Computed values

* monoclinic ZrO2, Cl_O–F_O complex, charge -1, spin 1/2, on the O site with 3 Zr at a mean 2.09 Å and the O site with 3 Zr at a mean 2.09 Å, about C1 symmetry, nucleus: Zr with 6 O at 2.09 to 2.37 Å and 1 Cl at 2.49 Å, with the most spin: DD-PBE0 on HSE06 geometries (remark: hardly checked against measurements for such a metal; this charge is never the stable one; the orbital term is left out, and may be large; the isotropic part lacks core polarization) axial hyperfine parameter b of ⁹¹Zr (defined by A∥ = a + 2b) -11.0 MHz
* bare rutile GeO2(110), ordered monolayer of the carboxylic acid C13H26O2 (R-COOH → RCOO* + H*, R = dodecyl, H* on a surface anion), 2.8 molecules per nm², 1 per cell: r2SCAN+rVV10 on rev-vdW-DF2 geometries (remark: this kind of calculation missed its lab check; sensitive to the slab's thickness; such changes were mostly too negative) Φ_coated − Φ_uncoated (step in E_vac at zero band bending) -2.68 eV
* antimony substituted on an Si site at the coincidence interface of tetragonal MoSi2(110) with TiN(001), Γ = 1/1.06 atoms/nm², 6:12 interface supercell, twisted by 1.7°, TiN lattice strained 2.7% and -3.8%: PBEsol (remark: not checked against measurements; an idealized interface, with no sites tried inside the TiN) solute segregation energy to the energetically preferred site from a substitutional site in bulk MoSi2 (negative if bound) -1.04 eV
* α-cristobalite SiO2(101) with 4.9 single silanols per nm², gain peak (mostly the antisymmetric C-H stretch of CH3 bonded to C) in the infrared difference spectrum (after less before, reacting groups only, field normal to the surface, 20 cm-1 line width) of the step Hf-O-H* + ZnEt2 → Hf-O-ZnEt* + C2H6 (earlier: HfCl4 binds at O-H and loses Cl as HCl, then H2O replaces the grafted group's Cl with OH, releasing HCl (three times)), 1.6 nm² cell: r2SCAN+rVV10 (remark: not checked against measurements; the product may have lower forms) infrared intensity per cell of a single line as high as the gain peak 11 km/mol
* CH_ad on the Si termination of tetragonal WSi2(112) already bearing N adatoms at an areal density of 12.1 nm⁻², A = 1.24 nm²: rev-vdW-DF2 (remark: this method missed its lab check on clean surfaces; the surface itself rearranges; the layer rearranges into a higher form than its reference, and a lower one may exist; the layer has a lower arrangement that the search missed; may include a further rebuilding of the surface) energy of formation from CH4(g) and H2(g) 0.99 eV, shift in adsorption energy vs. the clean surface (positive if weaker) 0.22 eV
* Ga_Ti in Ti5Si3(0001) (Si/Ti-terminated, site depth 5.1 Å): BEEF-vdW on rescaled rev-vdW-DF2 geometries (remark: the same calculation in rev-vdW-DF2 missed its lab check on pure metals) substitutional incorporation energy (Ga source: gaseous GaH3 minus 3/2 H2, Ti sink: crystalline Ti) 0.42 eV
* an In dangling bond (backed by two P and one O) near the interface of HfO2 on In-terminated InP(001), 1.0 Å into the InP from interface 2, the lower cation-terminated (001) face of InP against HfO2, Fermi level at the VBM of InP, against H2 molecules: HISS (remark: one site in one model; the carrier is trapped on other atoms nearby; not checked against measurements) ΔE_f (q = -1) from the H-terminated site 2.15 eV
* amine-functionalized monoclinic HfO2(001) (3.8 bridging NH2 per nm², 3.8 bridging OH per nm²), band of the antisymmetric Hf-O stretch of OH bonded to two Hf (4 modes per cell), simulation cell of 1.1 nm²: PBEsol mean bond length ⟨r⟩ of the stretching bonds 2.142 Å
* dissociation of adsorbed HfNI3 into adsorbed HfNI2 and I on the Hf/N-terminated HfN(100) surface: r2SCAN+rVV10//rev-vdW-DF2 (remark: the same calculation in rev-vdW-DF2 missed its lab check; the saddle has no imaginary mode on a rigid slab) activation barrier relative to the adsorbed reactant 0.36 eV
* hydroxylated α-Al2O3(1-102) with 4.1 terminal and 4.1 bridging OH per nm², ordered monolayer of the silanetriol C8H20O3Si (O-H* + R-Si(OH)3 → O-Si(OH)2R* + H2O, R = octyl), 4.11 molecules/nm², 1 per cell: optB88-vdW on rev-vdW-DF2 geometries (remark: this kind of calculation missed its lab check; such changes were mostly too negative; the silanes aren't cross-linked; protons moved, so the layer isn't quite the equation's product) Φ_coated − Φ_uncoated (step in E_vac at zero band bending) 0.91 eV
* MgZnO2 (Pmc21) with F on 6.25% of the O sites (2.6×10²¹ cm⁻³), ordered alloy, periodic array of neutral dopants, site beside 2 Mg and 2 Zn, at the undoped r2SCAN lattice, site symmetry m, no spin-orbit coupling: HSE06 on r2SCAN geometries (remark: not checked against measurements; another form is close in energy, and other methods may prefer it) E_F − E_C (rigid-band approximation, undoped host at the same electron concentration) 1.589 eV, D(E_F) for rigid bands of the pure host at matched electron density 3.3e+21 per eV per cm³
* initially clean Ge(100)-p(2×2) with buckled dimers after adsorption of 9.4 Cl atoms per nm², reaction HCl(g) → Cl(surface) + 1/2 H2(g), cell area 1.28 nm²: rev-vdW-DF2//r2SCAN+rVV10 (remark: r2SCAN+rVV10 missed its lab check on metals; a rebuilt layer, which a real surface needn't reach) cumulative average reaction energy up to this coverage, starting from zero -0.83 eV
* SiCl2OH(ads) → SiClOH(ads) + Cl(ads) on Si-terminated Mo5Si3(110): harmonic transition-state theory on r2SCAN+rVV10//rev-vdW-DF2 (remark: the same calculation in rev-vdW-DF2 missed its lab check on barriers) log10 of the forward rate coefficient in s⁻¹ at 200 °C 7.0, log10 of the forward rate coefficient in s⁻¹ at 300 °C 8.1, log10 of the forward rate coefficient in s⁻¹ at 400 °C 8.8, log10 of the site-normalized backward rate constant in s⁻¹ at unit coverages, 300 °C 3.4
* amorphous InGaZnO_x (In/Ga/Zn molar ratio 2/1/3), O atom (bonded to 3 In and 1 Ga; to 2 In and 1 Ga without the defect; 3.64 Å from the defect) at an O vacancy with one H 3.6 Å away (charge -1; as H on metal; the missing O was bonded to 1 In, 2 Ga and 1 Zn; the metals nearest to the vacant site are Ga at 1.3 Å, In at 1.7 Å, Zn at 2.7 Å, Ga at 3.1 Å and Zn at 3.3 Å): r²SCAN (remark: such values missed their lab check; a learned potential made the glass; metals trap two of the electrons, and in HSE06 such forms are almost never as stable as charge +1) oxygen-17 quadrupolar coupling C_Q -2.52 MHz, EFG asymmetry parameter η 0.79
* amorphous InGaZnO_x (In/Ga/Zn molar ratio 3/1/1), O atom (bonded to 3 In and 1 Zn; 2.37 Å from the defect) at an O vacancy with one H 3.4 Å away (charge -1; as H on metal; the missing O was bonded to 2 In, 1 Ga and 1 Zn; the metals nearest to the vacant site are In at 1.9 Å, In at 1.9 Å, In at 2.5 Å, Zn at 2.5 Å and Ga at 3.3 Å): r²SCAN (remark: not checked against measurements; a learned potential made the glass; metals trap two of the electrons, and in HSE06 such forms are almost never as stable as charge +1; without the cell's charged background, about 0.2 eV higher per unit of positive charge; with the core hole its sign may differ) O 1s binding energy shift in the initial-state approximation, relative to the O mean in the pristine film -0.55 eV, O 1s binding energy shift without final-state effects, relative to the same atom in the absence of the defect -0.44 eV
* amorphous HfSiO4, reaction Si-O + NH3 → Si-NH2 + H-O of one molecule with one Si-O bond, at one 1.59 Å bond picked for a low transition state, with the attacked Si bonded to 4 O, and the leaving O to 1 Si and 1 Hf at an angle of 117° to the bond, in the product: r2SCAN+rVV10 (remark: a learned potential made the glass; other bonds change too; the attacked bond doesn't fully break) net charge on the attacked Si by Bader partitioning 3.22 e, net atomic charge of the leaving O from Bader analysis -1.43 e, Bader charge of the molecule-derived N -1.56 e, transferred-H Bader charge 0.69 e